DFT results

compound & space group & theory & remark & result \\
\hline
trigonal Cd$_{2}$SeTe$_{2}$Zn & P3m1 & r2SCAN & - & energy of formation -0.6 eV per atom \\
triclinic Ga$_{2}$MnS$_{2}$Se$_{2}$ & P1 & r2SCAN & without LO-TO splitting & top optical phonon 342 cm⁻¹ \\
tetragonal Cu$_{2}$Hf$_{2}$Ta$_{3}$Zr & I4mm & r2SCAN & - & density 12.80 g/cm³; mean distance to the nearest neighbour 2.815 Å; lattice constant a 4.279 Å; lattice constant c 15.84 Å; mean distance from Zr to its 13 nearest neighbours 3.019 Å; mean distance from Ta to its 13 nearest neighbours 2.990 Å \\
cubic AgAuIn & F$\bar{4}$3m & PET-OMat-S (machine-learned potential) & - & energy of formation -0.1 eV per atom \\